formula, space group, case, functional, remark, result
bare TiN(100), -, "ordered monolayer of the carboxylic acid C13H10O2 (R-COOH → RCOO* + ½ H2, R = biphenyl-4-yl), 4.48 molecules per nm², 2 per cell", rev-vdW-DF2, this kind of calculation missed its lab check; such changes were mostly too negative, Φ_coated − Φ_uncoated -0.21 eV
cubic O3Y2, Ia-3, "complex of a vacancy on the oxygen sublattice and a vacancy on the oxygen sublattice, charge +1, spin 1/2, about C2 symmetry, nucleus: O with 4 Y at 2.23 to 2.34 Å, 4.68 Å from the atom with the most spin, mean of 2 alike", HSE06, -, ¹⁷O A_iso 4.52 MHz; ¹⁷O dipolar hyperfine coupling T (A∥ = a_iso + 2T) 0.73 MHz; electric quadrupole interaction constant eQV_zz/h of O-17 -0.70 MHz; nuclear quadrupole coupling asymmetry η 0.58; local spin population from Voronoi analysis -0.017 electrons; Ns↑ − Ns↓ in the atom's PAW sphere -0.001 electrons
N4Si3, -, "nitrogen recoil atom, β-Si3N4 structure, off the threefold axes, bonded to 3 Si, 182-atom cell at 0 K, kicked along [-0.28 -0.4 0.68 1], 27° from pointing at a bonded neighbour, on a line that passes 0.5 Å from the N atom 2.8 Å ahead, one trajectory after a recoil of 27.1 eV", r2SCAN, not checked against measurements, max. PE over trajectory frames (perfect lattice taken as zero) 20.25 eV
gas-phase reaction Nb(NtBu)(NEt2)3 → Nb(NtBu)H(NEt2)2 + EtN=CHMe, -, -, transition-state theory on PBE0-D3(BJ), not checked against measurements; the saddle lies below the separated products, "log10 of the first-order rate coefficient at the high-pressure limit, in s⁻¹, at 200 °C -6.4; log10 of the first-order rate coefficient at the high-pressure limit, in s⁻¹, at 300 °C -3.0; log10 of the first-order rate coefficient at the high-pressure limit, in s⁻¹, at 400 °C -0.6"
amorphous SiO2 with a surface OH density of 4.1 nm⁻², -, "gain peak (mostly the antisymmetric Si-O stretch of O bonded to two Si) in the infrared difference spectrum (after less before, reacting groups only, field normal to the surface, 20 cm-1 line width) of the step O-H* + SiMe3(OEt) → O-SiMe3* + EtOH, 1.5 nm² cell", r2SCAN+rVV10, "such values missed their lab check in r2SCAN+rVV10; one small patch, and a learned potential made the glass; the product may have lower forms", wave number (harmonic) 1064 cm⁻¹
gaseous NbMe3, -, name: trimethylniobium, ωB97M-V//ωB97X-D3(BJ), -, energy change on structural relaxation of the cation after vertical ionization -0.58 eV; anion relaxation energy (E_relaxed − E_neutral geometry) -0.31 eV
O⁺ fragment ion production via e⁻ + SeO2(OH)2 → SeO(OH)2 + O⁺ + 2e⁻ in the gas phase, -, -, CCSD(T)//ωB97X-D3(BJ), not checked against measurements, thermochemical reaction threshold ΔE(0 K) 16.08 eV
the transition state of the gas-phase ligand exchange Cu(Me-amd) + BH3 → CuH + BH2N(C(CH3)(NCH3))(CH3), -, "singlet path, step 2 of 2; Me-amd: N,N'-dimethylacetamidinate", ωB97X-D3(BJ), -, d(Cu–N) for the bond broken by the reaction 1.95 Å; MBO of the Cu–N bond that breaks in the reaction 0.48; d(B–H) for the bond broken by the reaction 2.30 Å; MBO of the B–H bond that breaks in the reaction 0.18; distance between the Cu and H atoms that become bonded in the reaction 1.50 Å; Mayer bond index of the Cu-H bond that the reaction creates 0.79
a free-standing (112) film of 8 cation layers cut from tetragonal (P42/nmc) HfO2, -, "indexed on a 3.6 × 3.6 × 5.2 Å cell, with 5 H2O taken up on each face per 36 Å² cell", LDA on r2SCAN+rVV10 geometries, "not checked against measurements; the film left that phase as it relaxed, and what it became depends on the search; some molecules are loosely bound and turn easily; sensitive to the arrangement of H", abs(E_vac(top face) − E_vac(bottom face)) 0.01 eV
SiHCH3* → CH3* + SiH* on Ru(0001), -, -, optB88-vdW//rev-vdW-DF2, not checked against measurements; a bond is so stretched that an adsorbate may be little more than its pieces, reaction energy at infinite separation of the adsorbed species 0.46 eV
the gas-phase reaction HfCp2Cl2 + SiF(OH)(OSiH3)2 → Hf(OSiF(OSiH3)2)Cp2Cl + HCl, -, second reactant: a molecular model of a silanol beside a fluoride; surface modeled: silica, transition-state theory with Eckart tunneling on ωB97M-V//ωB97X-D3(BJ), "not checked against measurements; overstated, as the saddle lies below the reactants", high-pressure-limit log₁₀(reaction efficiency per collision) at 100 °C -8.3; high-pressure-limit log₁₀(reaction efficiency per collision) at 200 °C -8.4; high-pressure-limit log₁₀(reaction efficiency per collision) at 300 °C -8.4; high-pressure-limit log₁₀(reaction efficiency per collision) at 400 °C -8.4
As in place of one Si atom 4.4 Å below the Si-terminated C54-TiSi2(111) surface, -, axes a < b < c, r2SCAN+rVV10 on rescaled rev-vdW-DF2 geometries, the same calculation in rev-vdW-DF2 missed its lab check on pure metals; the clean surface is partly reconstructed, "substitutional impurity formation energy (μ_As set by gaseous AsH3 minus 3/2 H2, μ_Si by bulk solid Si) -0.56 eV"